First-principles data

formula; symmetry; system; theory; result
tetragonal ScSi₂NbO₈; I4̄m2; -; MACE-MPA-0 (machine-learned potential); "shear modulus (VRH average) 86.53 GPa; Hill Young's modulus EH 226.7 GPa; C11 339.3 GPa; C12 72.33 GPa; C13 140.8 GPa; C33 445.5 GPa"
tetragonal ZnAu₂O₄; I4₁/amd; -; MACE-MPA-0 (machine-learned potential); "shear modulus (VRH average) 24.03 GPa; Hill Young's modulus EH 63.79 GPa; C11 177.0 GPa; C12 46.85 GPa; C13 36.73 GPa; C33 54.19 GPa"
La2NiAlO6; P4/mmm; -; MACE-MPA-0 (machine-learned potential); "shear modulus (VRH average) 101.8 GPa; Hill Young's modulus EH 257.5 GPa; C11 310.0 GPa; C12 121.5 GPa; C13 128.0 GPa; C33 270.4 GPa"
cubic Mn₃Si; Pm3̄m; with the lattice vectors of Ni₃Si; PET-OMat-S (machine-learned potential); "shear modulus (VRH average) 56.15 GPa; Hill Young's modulus EH 158.4 GPa; C11 299.5 GPa; C12 293.4 GPa; C44 172.8 GPa; Hill-averaged Poisson ratio 0.411"
MnCoNi6; Pmm2; -; PET-OMat-S (machine-learned potential); "shear modulus (VRH average) 82.35 GPa; Hill Young's modulus EH 209.8 GPa"
monoclinic Zn₄SSeTe₂; Pm; -; PET-OMat-S+D3(BJ) (machine-learned potential); "shear modulus (VRH average) 22.47 GPa; Hill Young's modulus EH 59.14 GPa; Hill-averaged Poisson ratio 0.316; isotropic aggregate VP 3.970 km s⁻¹; shear sound speed (polycrystalline) 2.059 km s⁻¹; θD from elastic constants 235.9 K"
MgCu6Zn; P4/mmm; -; PET-OMAD-S (machine-learned potential); "shear modulus (VRH average) 49.82 GPa; Hill Young's modulus EH 131.1 GPa; C11 151.5 GPa; C12 95.99 GPa; C13 103.9 GPa; C33 155.2 GPa"
tetragonal AlTiSc₂O₆; P4/mmm; -; SevenNet-l3i5 (machine-learned potential); "shear modulus (VRH average) 81.93 GPa; Hill Young's modulus EH 215.3 GPa; C11 306.3 GPa; C12 161.3 GPa; C13 114.4 GPa; C33 343.0 GPa"